## SrGe in P21/m
SOGGA results
density of states within about 0.4 eV of the Fermi level: 0.432 states/eV per atom